Calculated properties

According to r²SCAN-L, a neutral H interstitial defect (H$_{\mathrm{i}}$) in vanadium(II) sulfide (space group P-6m2) (36-atom cell) has a density of states within about 0.4 eV of the Fermi level of 0.717 states/eV per atom.
According to r²SCAN, a (100) film of TaWAu (about 8 Å thick) has a density of states within about 0.2 eV of the Fermi level of 0.673 states/eV per atom.
According to GGA-PBEsol, Sc$_2$HfIr$_2$ (space group P-3m1) has a calculated band gap of 0.0 eV.
According to mBEEF, the (10-10) surface of Mg4Rh2Ag3 (space group P-3m1) (3.8 Å film) (remark: doubtful: it includes the strain energy of another functional's geometry) has a surface energy of 1.3 J/m².
At the r²SCAN+D3(BJ)-ATM level, the (100) surface of InGaAs2 (space group P-4m2) (6.2 Å film) shows an ionization potential of 5.0 eV.
At the r²SCAN level, the (0 1 0) double perovskite La$_2$CoPtO$_6$ surface (11.6 Å film) (remark: doubtful) shows an ionization potential of 5.1 eV.
At the HSE level, a sheet of MoVSe$_2$Te$_2$ (space group Pm) (3 layers) shows a calculated band gap of 0.0 eV.
According to LDA, a neutral Sb-site vacancy (VSb) (site 2 of 2) in In$_7$PAs$_4$Sb$_2$ (space group P1) (28-atom cell, from the pure elements) (remark: doubtful: it includes the strain energy of another functional's geometry) has a formation energy of 2.5 eV.